We ran PBEsol on HSE06 geometries on the model's only N atom bonded to two Al, one Ga and one Si in the Al0.25Ga0.75N in a stack of SiO2 on polar Al0.25Ga0.75N surfaces (remark: atoms' shifts narrowly missed their lab check; one small model of the interface) and found that its initial-state N 1s binding-energy shift (relative to the mean line inside the Al0.25Ga0.75N) is -0.38 eV.
We ran PBEsol on HSE06 geometries on the model's only N atom bonded to two Si in the amorphous Si3N4 in a stack of Si3N4 on the polar faces of Al0.25Ga0.75N (remark: atoms' shifts narrowly missed their lab check; one small model of the interface; includes this model's interface dipole) and found that its initial-state N 1s binding-energy shift (relative to the mean line inside the Al0.25Ga0.75N) is -1.31 eV.